Ti₃NbSn₂ (P3̄m1) by r2SCAN meta-GGA (remark: metallic, and in good metals electrons carry most of the heat) => B/G 2.23, longitudinal sound velocity 5.31 km s⁻¹, shear wave velocity 2.81 km s⁻¹, Debye-averaged speed of sound 3.14 km s⁻¹, Debye temperature T_D 356 K, κ_ph,min 0.88 W/(m·K)
La₂Pt₄AsP₃ (P4̄m2) by r2SCAN meta-GGA => real part of the relative permittivity at 633 nm 3.4, ε_2 at 633 nm 14
Ca5In (C2/m) by r2SCAN meta-GGA => average Bader volume per Ca atom 30.2 Å3, average Bader volume per In atom 64.2 Å3
Y₂ScCu₃Ga₄ (P4̄m2) by r2SCAN meta-GGA => real part of the relative permittivity at 633 nm -7.0, ε_2 at 633 nm 20